Calculated properties

Crystal & Symmetry & Theory & B0 [GPa] \\
\hline
In2 Ir1 Rh1 & P4/mmm & SevenNet-0 (machine-learned potential) & 168 \\